{"formula": "gaseous TaEt2", "xc": "r2SCAN-D4//PBE0-D3(BJ)", "energy of the quartet relative to the doublet [kJ/mol]": 4.6}
{"formula": "clean (110) facet of Mo", "case": "reaction [C5H14NSi]* + InMe3 → Me* + [C5H14NSi]InMe2* (InMe3 = trimethylindium) at a full inhibitor layer of (dimethylamino)trimethylsilane (bound by SiMe3(NMe2) → SiC5H14N* + ½ H2; 2.0 per nm²), 1.54 nm² supercell", "xc": "rev-vdW-DF2//r2SCAN+rVV10", "remark": "not checked against measurements; from a constrained structure, not a true saddle", "transition-state energy (relative to the separated reactants) [eV]": 0.41, "activation barrier (from the adsorbed state) [eV]": 0.76}
{"formula": "ZrN", "sg": "Fm-3m", "case": "free-standing 0.4 nm thick (111) film, 3 atomic layers, both faces Zr-terminated", "xc": "RPBE on rescaled r2SCAN geometries", "largest atomic magnetic moment [μB]": 0.21, "lowest atomic magnetic moment (negative if opposed to the largest) [μB]": -0.01, "net sum of the atomic magnetic moments (per 3-atom cell) [μB]": 0.41}
{"formula": "am-InGaZnO4", "case": "O atom (bonded to 1 In, 1 Ga and 2 Zn; 3.00 Å from the defect) at interstitial H (charge +1; as a hydroxyl; nearest metals Ga at 2.4 Å, Zn at 2.5 Å, In at 2.7 Å, Ga at 2.8 Å and In at 3.1 Å)", "xc": "r2SCAN meta-GGA", "remark": "such values missed their lab check; a learned potential made the glass; the sign means little, as η is near 1", "quadrupole coupling C_Q of ¹⁷O [MHz]": -1.32, "field-gradient asymmetry η": 0.96}
{"formula": "low quartz (silicon dioxide)", "case": "defect pair of substitutional As on the Si site and substitutional F on the O site, in the q = -2 charge state", "xc": "r2SCAN meta-GGA", "Bader charge of O (one atom 5.7 Å from the defect's centre) [e]": -1.60}
{"formula": "gaseous SnCl4(OH2)", "case": "name: aquatetrachlorotin", "xc": "ωB97M-V//ωB97X-D3(BJ)", "remark": "not checked against measurements", "vertical ionization energy [eV]": 11.38, "adiabatic ionization energy [eV]": 10.30, "vertical electron affinity [eV]": 1.06, "adiabatic electron affinity (the anion is in loosely held pieces) [eV]": 2.48, "anion vertical detachment energy (the anion is in loosely held pieces) [eV]": 4.07}
{"formula": "reaction Ti(N(CH3)2)2(NH3)* → Ti(HN(CH3)2)(N(CH3)2)(NH2)* on N/Ti-terminated TiN(100)", "xc": "harmonic transition-state theory on rev-vdW-DF2", "remark": "this method missed its lab check on barriers", "log10 of the forward rate constant in s⁻¹ (200 °C)": 4.5, "log10 of the forward rate constant in s⁻¹ (300 °C)": 6.0, "log10 of the forward rate constant in s⁻¹ (400 °C)": 7.1, "log10 of the backward rate constant in s⁻¹ (300 °C)": 6.1}
{"formula": "gas-phase dissociative electron attachment e⁻ + AsMe2 → AsMe + CH3⁻", "xc": "r2SCAN-D4//ωB97X-D3(BJ)", "remark": "not checked against measurements", "thermochemical threshold energy at 0 K [eV]": 2.52}